Computed values

RS-DDH run on trigonal MoZnInF6 (P312, no. 149), neutral In_i center, 27-atom cell (remark: doubtful: the k-mesh, or the interpolation on it, may be too coarse) finished: computed gap between filled and empty levels = 0.000 eV